First-principles data

Task: estimate the HSE06+D3(BJ) result for the H-decorated V_S near the interface between amorphous HfO₂ and monolayer MoS₂ (distance to interface 1 = 1.5 Å, in 1L-MoS₂) (remark: one site in one model; this method missed its lab check).
Answer: one third of the trace of the 95Mo hyperfine tensor A, atom with the most spin, charge state -2 59.7 MHz